Computed values

When AlMe2(OiPr) adsorbed on bare W(110) (molecularly adsorbed at 0.88 per nm²) is calculated with rev-vdW-DF2 (remark: at best metastable, as a reacted form is lower in r2SCAN+rVV10), the closest bonding distance of adsorbate O to surface W is 2.10 Å.